compound, space group, case, theory, remark, surface energy γ [J/m^2]
(100) TiTl₂O₅ surface, Pnma, -, DFT-r2SCAN, -, 0.93
spinel MnFe2O4, Fd-3m, (110) surface, r2SCAN+U, -, 1.57
(110) NbNa₇O₆ surface, P2₁3, -, DFT-r2SCAN, -, 0.53
KBa2RuNb2O9, P63/mmc, (10-10) surface, DFT-r2SCAN, -, 1.21
(100) MgYPTe surface, Pnma, -, r2SCAN+rVV10, -, 0.78
breithauptite (nickel antimonide), -, "(112̄3) slab, no spin", DFT-r2SCAN, -, 0.97
(101) Nb₂Zr₂C₃ surface, C2/m, -, DFT-r2SCAN, -, 2.14
(301) mercuric telluride surface, P4₂/mnm, -, r2SCAN+rVV10, -, 0.18
(111) TiLi₃N₂ surface, Ia3̄, -, DFT-r2SCAN, -, 0.52
(212) Al₁₀Co₃Fe₇ surface, P2/m, -, DFT-PBEsol, -, 2.29
(101) PbGeAs₂ surface, I4̄2d, -, r2SCAN+rVV10, perhaps lowered by a distortion, 0.42
(101̄4) Hf₃GeC₂ surface, R3̄m, -, DFT-r2SCAN, -, 1.93
(310) spinel zinc thiochromite surface, -, -, DFT-r2SCAN, may be polar, 0.97
(010) TiGaIn₃Fe₆MnO₁₈ surface, Pnn2, -, r2SCAN+U, may be polar, 0.95
Sr2HfS3, P63/mmc, (10-12) surface, r2SCAN+rVV10, -, 0.87
(100) AgPd₄Mn surface, P4/mmm, -, DFT-PBEsol, -, 1.77
(221) PdFe₁₅ surface, Pm3̄m, -, DFT-r2SCAN, -, 2.56
(010) Cu₂AgAsS₄ surface, Pmn2₁, -, r2SCAN+rVV10, -, 0.37
CoRhAs, Pnma, (101) surface, DFT-PBEsol, -, 1.44
(111) antifluorite distrontium silicide surface, -, -, DFT-r2SCAN, -, 0.45
(100) BiAg₂IO₆ surface, P1̄, -, r2SCAN+rVV10, -, 0.70
(101̄1) AlGaPd surface, R3̄m, -, DFT-r2SCAN, -, 1.03
(011̄8) AgAc₂CaAs₃ surface, R3m, -, r2SCAN+rVV10, -, 0.77
(221) Pd₃Co₂Fe₁₁ surface, Pm3̄m, -, DFT-r2SCAN, -, 2.31